Computed values

Q: What does rev-vdW-DF2 give for the reaction Ta((CH3)3CN)(N(CH3)2)2* → Ta((CH3)3CN)(N(CH3)2)* + N(CH3)2* on N-terminated ε-TaN(10-11)?
A: The Ta-N distance in the transition state (breaking bond) is 3.23 Å, the magnitude of the transition state's imaginary frequency (rigid slab) is 79 cm-1, the net Bader charge on the adsorbate in the transition state is -0.52 e and the zero-point correction to the forward barrier is -0.02 eV.